[PBEsol] Cu-Ni-Sn compound Cu5NiSn2 [Pm, no. 6]: shortest Cu–neighbor distance in the first coordination shell = 2.545 Å, maximum first-shell Cu–neighbour separation r_max = 2.883 Å
[PBEsol] TiTaAlC (titanium tantalum aluminum carbide) [P-3m1, no. 164], ε_biax = -1.5% in the (0001) plane: D(E) averaged from about 0.2 eV below to about 0.2 eV above EF = 0.269 states/eV per atom, energy relative to the unstrained structure = 8.527 meV atom⁻¹, half-trace of the in-plane stress tensor (compression negative) = -6.122 GPa